Compound & Space group & Method & Remark & Formation energy from the elements [eV atom⁻¹] & lab value \\
\hline
Ti2V3Ga3 & P6_3/mcm & GGA-PBE & - & -0.15 & - \\
ordered Ta0.25Nb0.75O2 & Pmmm & MACE-MPA-0 (machine-learned potential) & - & -2.64 & - \\
ZnSeO4 & F-43m & SevenNet-0 (machine-learned potential) & - & -0.16 & ZnSeO4 (phase not stated): formation enthalpy -664.73 kJ/mol (298.15 K, solution calorimetry) \\
ordered Ge0.75Sn0.25 & P3m1 & r2SCAN+rVV10 & - & 0.07 & - \\
CdSn2GeO4 & Cm & GGA-PBEsol & doubtful: it includes the strain energy of another functional's geometry & -1.05 & - \\
RbCsMg2F6 & P4/mmm & LDA & doubtful: it includes the strain energy of another functional's geometry & -3.46 & - \\
ScMg2TaS6 & Fm-3m & PET-OMat-S (machine-learned potential) & - & -0.71 & - \\
NiCu7 & Cmmm & WC & doubtful: it includes the strain energy of another functional's geometry & 0.01 & - \\
MoCrSe6 & Fm-3m & GGA-PBE & - & 0.18 & - \\
ordered PbS0.5Se0.5 & P4/mmm & PET-OMAD-S (machine-learned potential) & - & -0.53 & - \\
HfMoSi & P3m1 & PET-OMAD-S (machine-learned potential) & - & -0.09 & - \\
NiFe & R-3m & GGA-PBE & - & 0.00 & - \\
NbPtSi & F-43m & GGA-PBE & - & -0.40 & - \\
Fe3Co2Ni & P4/mmm & LDA & doubtful: it includes the strain energy of another functional's geometry & 0.10 & - \\
rubidium fluoride & F-43m & r²SCAN & - & -2.77 & RbF (Fm-3m): formation enthalpy -2.85 eV/atom (298 K) \\
Al2InGaO6 & P-6m2 & r²SCAN & doubtful: it includes the strain energy of another functional's geometry & -2.27 & - \\
Al3As2Sb & C222 & LDA & doubtful: it includes the strain energy of another functional's geometry & -0.34 & - \\
MgZn2SSe2 & P-3m1 & GGA-PBE & - & -0.68 & - \\
Mg2ZnSe2Te & Immm & GGA-PBEsol & - & -0.81 & - \\
Mg3ZrSn2O9 & P-3m1 & r²SCAN & - & -2.12 & - \\
LiAuWCl6 & R3 & rev-vdW-DF2 & - & -0.92 & - \\
NbRu2Al & Fm-3m & RPBE & - & -0.64 & - \\
V2S2SeTe & P3m1 & LDA & doubtful: it includes the strain energy of another functional's geometry & -0.87 & - \\
ordered Pd2Si0.5Ge0.5 & P-6m2 & RPBE & - & -0.42 & - \\